Simulation summary

Within N12, rhombohedral Al1 Mg2 Zn3 (R$\bar{3}$m, #166) ((0001) plane strained biaxially by +1.6%, remaining dimensions unchanged) is found to have a density of states N(E) averaged over approximately E$_{F}$ ± 0.2 eV of 0.330 states/eV per atom, an E$_{strained}$ − E$_{unstrained}$ of 3.509 meV per atom and a mean in-plane stress σ$_{∥}$ (positive = tensile) of 2.400 GPa.

Within r2SCAN+SOC, trigonal S3 Se1 Sn1 W1 (P3m1, #156) is found to have a density of states N(E) averaged over approximately E$_{F}$ ± 0.2 eV of 0.260 states/eV per atom.

orthorhombic Ba1 N3 Tc1 (Cmcm, #63) was studied in MS-PBEl (remark: doubtful: the average over energy may be far from the value at the Fermi level itself, and can even change the other way), where its density of states N(E) averaged over approximately E$_{F}$ ± 0.2 eV equals 0.342 states/eV per atom.

Within DFT-HSE06, hexagonal B6 Nb1 Sc2 (P6/mmm, #191) is found to have a density of states N(E) averaged over approximately E$_{F}$ ± 0.2 eV of 0.147 states/eV per atom.